Calculations on a neutral V-on-Si antisite (next to 4 Sc, 2 Si and 3 V) in ScVSi2 in Pmn21 (32-atom cell, from the pure elements) with rev-vdW-DF2 (remark: doubtful: it includes the strain energy of another functional's geometry) yield a formation energy E_f of 1.93 eV. With MACE-MPA-0 (machine-learned potential), we obtain for a (001) slab of K2NiF4-type barium orthoplumbate (13.4 Å thick) a γ_surf of 0.57 J m⁻². With PBE0@PBE, we obtain for orthorhombic TaNb₂N₅ in Cmc2₁, No. 36 a computed band gap of 2.75 eV. With PBE, we obtain for a (110) slab of tetrataenite (FeNi) (3.5 Å thick) (remark: doubtful: it includes the strain energy of another functional's geometry) a γ_surf of 2.32 J m⁻².